First-principles data

According to r2SCAN+rVV10, AlN (wurtzite), Ca content 16.7% and Hf content 16.7% of cation sites (cell and ions relaxed to zero stress, single Al₃₂Ca₈Hf₈N₄₈ SQS cell) has a density of 4.693 g/cm³, an effective polar phonon frequency perpendicular to c of 564 cm-1 and an effective polar phonon frequency along the c axis of 471 cm-1.
At the r2SCAN meta-GGA level, the amorphous form of Ti₃₅Al₁₅N₅₀ (non-spin-polarized) (remark: not checked against measurements; a learned potential made the glass) shows a density of 4.16 g/cm³ and a density of states at the Fermi level of 0.29 states/(eV atom).
At the rev-vdW-DF2 level, solid Hf(C16H20)(BH4)2 (C16H20 has SMILES CC(C)(c1ccc[cH-]1)C(C)(C)c1ccc[cH-]1) (molecular crystal, space group P-1, Z = 2 in the primitive cell, hypothetical structure based on the Zr analogue) shows a density of 1.720 g/cm³.
At the r2SCAN+rVV10 level, AlN (wurtzite), Ca content 16.7% and Si content 16.7% of cation sites ((0001) film, εxx = εyy = +3%, single SQS cell (Al₃₂Ca₈Si₈N₄₈)) shows a density of 3.117 g/cm³, an effective polar phonon frequency perpendicular to c of 533 cm-1 and an effective polar phonon frequency along the c axis of 528 cm-1.
At the rev-vdW-DF2 level, solid Cu(C7H11N2)(C5H12Si) (C7H11N2 has SMILES CC([NH-])=CC1=NCCC1, C5H12Si has SMILES C=C[Si](C)(C)C) (molecular crystal, space group P21/c, Z = 4 in the primitive cell) shows a density of 1.348 g/cm³, a lattice parameter along the unique axis of 5.680 Å and a lowest optical phonon frequency at q = 0 of 22 cm-1.
At the DFT (PBEsol) level, amorphous Rh80B20 (melt-quenched) (remark: a learned potential made the glass) shows a density of 11.3 g/cm³.
According to r2SCAN+rVV10, monoclinic (P21/c) HfO2 with Lu on 6.25% of the cation sites and compensating vacancies on 1.56% of the O sites (stress-free, one quasi-random Hf30Lu2O63 cell) has a density of 10.097 g/cm³ and an effective polar phonon wavenumber of 343 cm-1.
At the r2SCAN+rVV10 level, lanthanum-doped wurtzite AlN (16.7% of cation sites) ((0001) film, εxx = εyy = -3%, single SQS cell (Al₄₀La₈N₄₈)) shows a density of 4.357 g/cm³, an effective polar phonon frequency perpendicular to c of 546 cm-1 and an effective polar phonon frequency along the c axis of 498 cm-1.
According to rev-vdW-DF2, solid Ti(C5Me5)(C3H3N2)Cl2 (C3H3N2 has SMILES c1cn[n-]c1) (molecular crystal, space group P21/c, 4 formula units per primitive cell) has a density of 1.498 g/cm³ and a lattice parameter along the unique axis of 15.993 Å.
According to r2SCAN+rVV10, monoclinic P21/c Hf₀.₅Zr₀.₅O₂ doped with 6.25% Te on the cation sites (cell and ions relaxed to zero stress, single Hf₁₅Zr₁₅Te₂O₆₄ SQS cell) has a density of 7.875 g/cm³ and an effective polar phonon wavenumber of 339 cm-1.
According to rev-vdW-DF2, solid W(C5H4tBu)2O (molecular crystal, space group C2/c, Z = 2 in the primitive cell, hypothetical structure based on the Mo analogue) has a density of 1.817 g/cm³ and a lattice parameter along the unique axis of 6.299 Å.
According to r2SCAN+rVV10, ZrO₂:Sr (3.12 cat%) in the monoclinic P21/c phase with compensating V_O on 1.56% of sites (polar-phase (001) in-plane lattice, ε∥ = +2%, this phase in its lowest-energy epitaxial orientation, single quasirandom Zr₃₁SrO₆₃ supercell) has a density of 5.738 g/cm³ and an effective polar phonon wavenumber of 343 cm-1.
According to r2SCAN+rVV10, polar orthorhombic HfO₂ (space group 29) with cation-site Mg at 3.12% and compensating O vacancies on 1.56% of the O sublattice ((111) film, εxx = εyy = +1%, single SQS cell (Hf₃₁MgO₆₃)) has a density of 10.166 g/cm³ and an effective polar phonon wavenumber of 298 cm-1.
At the DFT (PBEsol) level, Al randomly substituted for Ni in Ni₂Al₃ in P-3m1, trigonal (concentration 8% on the nickel sublattice, 3.0 per 100 sites overall) shows a density of 4.67 g/cm³ and a volume change relative to the perfect crystal with the same number of lattice sites (uncertainty at least 0.5 percentage points) of 2.2 %.
At the DFT (PBEsol) level, C atoms randomly occupying interstitial sites in RuAl (ruthenium aluminide) in Pm-3m, cubic (concentration of 6.1 per 100 host sites) shows a density of 7.85 g/cm³ and a volume change relative to the perfect crystal with the same number of lattice sites (uncertainty at least 0.5 percentage points) of 3.9 %.
According to r2SCAN+rVV10, wurtzite Al0.75Sc0.25N with O on 6.25% of the anion sites and compensating vacancies on 2.08% of the cation sites ((0001) film at +1% biaxial strain, one quasi-random Al35Sc12N45O3 cell) has a density of 3.296 g/cm³, an effective polar phonon frequency perpendicular to c of 611 cm-1 and an effective polar phonon frequency along the c axis of 502 cm-1.
According to r2SCAN+rVV10, monoclinic (P21/c) HfO2 with Si on 6.25% of the cation sites (clamped to the polar phase's (001) plane at -1% biaxial strain, in its own lowest orientation, one quasi-random Hf30Si2O64 cell) (remark: the monoclinic phase is strongly distorted) has a density of 9.825 g/cm³ and an effective polar phonon wavenumber of 333 cm-1.
According to rev-vdW-DF2, solid Cu(C5H2F7N2)2 (C5H2F7N2 has SMILES N=C(C(F)=C([NH-])C(F)(F)F)C(F)(F)F) (molecular crystal, space group P21/c, Z = 2 in the primitive cell) has a density of 2.275 g/cm³, a lattice parameter along the unique axis of 9.703 Å and a lowest optical phonon frequency at q = 0 of 35 cm-1.
At the r2SCAN+rVV10 level, monoclinic (P21/c) Hf0.5Zr0.5O2 with La on 6.25% of the cation sites, Ce on 3.12% of the cation sites and compensating vacancies on 1.56% of the O sites (stress-free, one quasi-random Zr15Hf14La2CeO63 cell) shows a density of 7.771 g/cm³ and an effective polar phonon wavenumber of 326 cm-1.
At the rev-vdW-DF2 level, solid Sn(C10H18P2) (C10H18P2 has SMILES CC(C)(C)C1=PC(C(C)(C)C)=P1) (molecular crystal, space group C2/c, Z = 2 in the primitive cell) shows a density of 1.719 g/cm³, a lattice parameter along the unique axis of 5.976 Å and a lowest optical phonon frequency at q = 0 of 30 cm-1.
According to r2SCAN+rVV10, the tetragonal polymorph of Hf₀.₅Zr₀.₅O₂ (P42/nmc) with silicon replacing 9.38% of the host cations (cell and ions relaxed to zero stress, single Zr₁₅Hf₁₄Si₃O₆₄ SQS cell) (remark: the tetragonal cell is distorted, and is tetragonal only on average) has a density of 7.799 g/cm³.
According to r2SCAN+rVV10, the tetragonal polymorph of ZrO₂ (P42/nmc) with titanium replacing 6.25% of the host cations (polar-phase (111) in-plane lattice, ε∥ = 0%, this phase in its lowest-energy epitaxial orientation, single quasirandom Zr₃₀Ti₂O₆₄ supercell) has a density of 5.950 g/cm³ and an effective polar phonon wavenumber of 208 cm-1.
According to r2SCAN+rVV10, monoclinic (P21/c) HfO₂ with Gd on 12.5% and Si on 6.25% of cation sites and compensating vacancies on 3.12% of O sites (cell and ions relaxed to zero stress, single Hf₂₆Gd₄Si₂O₆₂ SQS cell) has a density of 9.275 g/cm³ and an effective polar phonon wavenumber of 338 cm-1.
According to r2SCAN+rVV10, magnesium-doped wurtzite BeO (25% of cation sites) (cell and ions relaxed to zero stress, single Be₃₆Mg₁₂O₄₈ SQS cell) has a density of 3.036 g/cm³, an effective polar phonon frequency perpendicular to c of 602 cm-1 and an effective polar phonon frequency along the c axis of 521 cm-1.
At the PBEsol on rescaled r2SCAN cells level, the amorphous form of ZrB₂ (non-spin-polarized) (remark: not checked against measurements; a learned potential made the glass) shows a density of 5.70 g/cm³.
At the r2SCAN+rVV10 level, GaN (wurtzite), Zn content 25% and Zr content 25% of cation sites (cell and ions relaxed to zero stress, single Ga₂₄Zn₁₂Zr₁₂N₄₈ SQS cell) shows a density of 5.899 g/cm³, an effective polar phonon frequency perpendicular to c of 505 cm-1 and an effective polar phonon frequency along the c axis of 346 cm-1.
At the rev-vdW-DF2 level, solid Ti(C5H10NO2)4 (C5H10NO2 has SMILES CCN(CC)C(=O)[O-]) (molecular crystal, space group P21/c, 4 formula units per primitive cell, an ordered model of a disordered crystal) shows a density of 1.326 g/cm³ and a lattice parameter along the unique axis of 11.629 Å.
According to r2SCAN+rVV10, tetragonal (P42/nmc) ZrO2 with N on 3.12% of the anion sites and H on 3.12% of the anion sites (stress-free, Zr32O60N2H2 cell) has a density of 6.063 g/cm³ and an effective polar phonon wavenumber of 226 cm-1.
At the DFT (PBEsol) level, TiC as a non-crystalline solid (melt-quench model) (remark: some light atoms bonded to each other; not fully relaxed; a learned potential made the glass) shows a density of 4.59 g/cm³ and a volume change from the Fm-3m crystal with as many atoms (uncertain by 0.5 points or more) of 9.1 %.
At the r2SCAN+rVV10 level, monoclinic (P21/c) HfO2 with Al on 6.25% of the cation sites and Ta on 6.25% of the cation sites (clamped to the polar phase's (001) plane at +2% biaxial strain, in its own lowest orientation, one quasi-random Hf28Al2Ta2O64 cell) shows a density of 9.834 g/cm³ and an effective polar phonon wavenumber of 340 cm-1.
According to rev-vdW-DF2, solid Nb(acac)(OEt)4 (molecular crystal, space group P21/c, Z = 4 in the primitive cell, hypothetical structure based on the Ta analogue) has a density of 1.424 g/cm³ and a lattice parameter along the unique axis of 14.825 Å.
At the r2SCAN+rVV10 level, lanthanum-doped wurtzite GaN (41.7% of cation sites) (cell and ions relaxed to zero stress, single Ga₂₈La₂₀N₄₈ SQS cell) shows a density of 6.235 g/cm³, an effective polar phonon frequency perpendicular to c of 317 cm-1 and an effective polar phonon frequency along the c axis of 317 cm-1.